crystal, space group, case, theory, work function [eV]
HfNb2VC4, I4/mmm, "(100) surface, 11.1 Å film", optPBE-vdW, 3.91